Sc2CoPt3Ag2 [Fmmm] | DFT (PBEsol) (remark: doubtful: the cell and its end members may not have kept one structure) | enthalpy of mixing ΔH_mix from the P4/mmm end members ScPt2Ag and ScCo2Ag 11.58 meV/atom
Sc2Co3PtAg2 [No. 69] | DFT-LDA (remark: doubtful: it includes the strain energy of another functional's geometry) | enthalpy of mixing ΔH_mix from the P4/mmm end members ScPt2Ag and ScCo2Ag 7.790 meV/atom